Computed values

* atomic O adsorbed on Mo(110) precovered with 1.7 PhEt per nm², 1.75 nm² cell, PhEt: ethylbenzene: rev-vdW-DF2 (remark: the search may have missed a lower arrangement of the layer) d$_{min}$(O–Mo), adsorbate O to surface Mo 2.06 angstrom